Simulation summary

Q: What does r²SCAN+rVV10 give for an N atom (bonded to 2 C and Hf, and to Ti of the surface; N-C 1.46 to 1.47 Å, N-Hf 2.20 Å, N-surface Ti 2.29 Å; one of 2 alike) of intact adsorbed Hf(NMe2)4 on bare (100) face of TiN (adsorbate coverage of 0.86 per nm²)?
A: The height relative to the topmost heavy atom of the surface before adsorption is 2.3 Å.

Q: What does r²SCAN+rVV10 give for an N atom (in C6H17N3Si; bonded to 2 C and Si, and to W of the surface; N-C 1.47 Å, N-Si 1.92 Å, N-surface W 2.20 Å) of reacted SiH(NMe2)3 (split into C6H18N3Si (on W) and H (on W)) on clean W(110) (adsorbate coverage of 0.88 per nm²) (remark: other products may be lower)?
A: The height relative to the topmost heavy atom of the surface before adsorption is 2.3 Å.

Task: estimate the r²SCAN+rVV10 result for an F atom (bonded to Cl; F-Cl 1.65 Å) of intact adsorbed ClF3 on bare α-Al2O3(0001) (coverage 0.73 per nm²) (remark: at best metastable, as a reacted form is lower).
Answer: height relative to the topmost heavy atom of the surface before adsorption 2.8 Å

Task: estimate the r²SCAN+rVV10 result for a Xe atom (no bond to the surface) of reacted XeF2 (split into Xe (with no bond to the surface) and 2 × F (on Si)) on uncovered (111) face of CoSi2 with a terminal silicon–cobalt–silicon trilayer (adsorbate coverage of 0.91 per nm²) (remark: other products may be lower).
Answer: height relative to the topmost heavy atom of the surface before adsorption 3.5 Å

Task: estimate the r²SCAN+rVV10 result for a Mo atom (bonded to 2 O and 2 Cl, and to 2 N of the surface) of intact adsorbed MoO2Cl2 on Si(100)-(2×1), with one NH2 and one H on each dimer, and every NH2 on the same side of the row (coverage 0.85 per nm²) (remark: at best metastable, as a reacted form is lower).
Answer: height relative to the topmost heavy atom of the surface before adsorption 1.4 Å

Q: What does r²SCAN+rVV10 give for an F atom (bonded to Ta; F-Ta 1.84 Å) of intact adsorbed TaF5 on clean Cu(111) (adsorbate coverage of 1.14 per nm²)?
A: The height relative to the topmost heavy atom of the surface before adsorption is 4.6 Å.

Q: What does r²SCAN+rVV10 give for an F atom (in F5Mo; bonded to Mo, and to Rh of the surface; F-Mo 1.94 Å, F-surface Rh 2.27 Å; one of 2 alike) of the adsorbed product of the step MoF6 → MoF5* + F* on clean Rh(111) (adsorbate coverage of 1.01 per nm²) (remark: the product may have lower forms)?
A: The height relative to the topmost heavy atom of the surface before adsorption is 2.3 Å.

Task: estimate the r²SCAN+rVV10 result for an F atom (in F5Mo; bonded to Mo, and to Al of the surface; F-Mo 2.20 Å, F-surface Al 1.83 Å; one of 2 alike) of reacted MoF6 (split into F5Mo (on Al and Ru) and F (on Al and Ru)) on bare RuAl(110) (coverage 1.00 per nm²) (remark: other products may be lower).
Answer: height relative to the topmost heavy atom of the surface before adsorption 2.0 Å

Task: estimate the r²SCAN+rVV10 result for an F atom (bonded to W; F-W 1.82 Å; one of 2 alike) of intact adsorbed WF6 on bare (10-10) face of AlN (adsorbate coverage of 1.08 per nm²) (remark: partly dissociated, with a bond stretched by over 18%; at best metastable, as a reacted form is lower).
Answer: height relative to the topmost heavy atom of the surface before adsorption 2.6 Å

Q: What does r²SCAN+rVV10 give for an F atom (bonded to Ta; F-Ta 1.87 Å) of intact adsorbed TaF5 on clean Ru(0001) (adsorbate coverage of 0.99 per nm²)?
A: The height relative to the topmost heavy atom of the surface before adsorption is 3.1 Å.

Q: What does r²SCAN+rVV10 give for a Hf atom (in C9H24HfN3; bonded to 3 N, H and 2 C, and to N of the surface) of the adsorbed product of the step Hf(NEtMe)4 → Hf(NEtMe)3* + NEtMe* on clean β-Si3N4(0001) slab (adsorbate coverage of 0.67 per nm²) (remark: the surface is metastable, as it has a lower form; the product may have lower forms)?
A: The height relative to the topmost heavy atom of the surface before adsorption is 1.7 Å.

Task: estimate the r²SCAN+rVV10 result for an F atom (bonded to C, and to Ti of the surface; F-C 1.33 Å, F-surface Ti 2.41 Å) of intact adsorbed hexafluorobutadiene on pristine C54 TiSi2(001) (adsorbate coverage of 0.64 per nm²) (remark: the thin slab distorts; the surface is metastable, as it has a lower form; at best metastable, as a reacted form is lower).
Answer: height relative to the topmost heavy atom of the surface before adsorption 2.3 Å

Q: What does r²SCAN+rVV10 give for an F atom (in F5W; bonded to W; F-W 1.91 Å; one of 3 alike) of reacted WF6 (split into F5W (on Si) and F (on Si)) on bare NiSi(010), in the setting Pnma, whose b is the shortest axis (coverage 0.89 per nm²) (remark: the thin slab distorts; the surface is metastable, as it has a lower form; other products may be lower)?
A: The height relative to the topmost heavy atom of the surface before adsorption is 1.7 Å.

Task: estimate the r²SCAN+rVV10 result for a Cl atom (bonded to Mo; Cl-Mo 2.24 Å) of intact adsorbed MoOCl4 on dried amorphous SiO2 substrate with exposed, strained silicon sites and 1.4 × 10¹⁴ free OH groups per cm² (adsorbate coverage of 0.69 per nm²) (remark: one small patch, and a learned potential made the glass; the surface is metastable, as it has a lower form; at best metastable, as a reacted form is lower).
Answer: height relative to the topmost heavy atom of the surface before adsorption 2.2 Å

Q: What does r²SCAN+rVV10 give for an F atom (bonded to Hf of the surface; F-surface Hf 2.03 Å) of reacted NF3 (split into NO (with O from the slab, with no bond to the surface) and 3 × F (on Hf)) on bare m-HfO2(-111) surface (adsorbate coverage of 0.76 per nm²) (remark: other products may be lower)?
A: The height relative to the topmost heavy atom of the surface before adsorption is 1.0 Å.

Task: estimate the r²SCAN+rVV10 result for a Hf atom (in C7H12HfNO; bonded to O, N and 5 C, and to 2 O of the surface) of the adsorbed product of the step O-Hf(C5H5)(NMe2)2* + H2O → O-Hf(C5H5)(NMe2)(OH)* + HNMe2 (earlier: HfCp(NMe2)3 binds at O-H and loses NMe2 as HNMe2) on ZrO2(-111) (monoclinic, hydroxylated, bridging OH at 4.5 nm⁻²) (adsorbate coverage of 0.75 per nm²) (remark: the product may have lower forms).
Answer: height relative to the topmost heavy atom of the surface before adsorption 1.2 Å